Calculated properties

When Mg2Si (Fm-3m) is measured, the zone-centre LO phonon is 350 cm⁻¹ (300 K, free-carrier Drude term subtracted, dispersive Fourier reflection spectroscopy). When Mg2Si (magnesium silicide) [Fm-3m] is calculated with r²SCAN0, the highest Γ phonon frequency (with NAC) is 365 cm-1 and the LO phonon frequency at Γ is 365 cm-1. We ran LDA on inverse spinel magnesium ferrite [Imma] (remark: the same as without the splitting, since it is a metal in LDA) and found that its highest Γ phonon frequency (with NAC) is 646 cm-1. We ran r²SCAN+U, harmonic on Sc3CrO6 [R-3] (remark: with Born charges and ε∞ in PBEsol+U) and found that its highest Γ phonon frequency (with NAC) is 721 cm-1. When perovskite YTiO3 [Pnma] is calculated with revPBE+D3 (remark: the same as without the splitting, since it is a metal in revPBE+D3), the highest Γ phonon frequency (with NAC) is 536 cm-1.